DFT results

- H/Si(001)-(2×1) with ε∥ = −1.5%, reaction Ge2H6(g) + H* → GeH3* + GeH4(g) (exchange with a surface group; the molecule's Ge atom gives one of its own H atoms to the leaving group, and takes the surface's) at a surface Si atom, 2.29 nm² cell: transition-state theory on rev-vdW-DF2//r2SCAN+rVV10 (remark: not checked against measurements) log₁₀ of the rate of crossing the barrier from the gas, per free site, in s⁻¹, at p = 1 Torr and T = 400 °C -7.5, log₁₀ of the rate of crossing the barrier from the gas, per free site, in s⁻¹, at p = 1 Torr and T = 600 °C -5.1, log₁₀ of the rate of crossing the barrier from the gas, per free site, in s⁻¹, at p = 1 Torr and T = 800 °C -3.5, log₁₀ of the rate of crossing the barrier from the gas, per free site, in s⁻¹, at p = 1 Torr and T = 1000 °C -2.4, log10 of the surface reaction rate constant in s⁻¹, starting from the adsorbed state, at 400 °C 1.6, log10 of the surface reaction rate constant in s⁻¹, starting from the adsorbed state, at 600 °C 4.3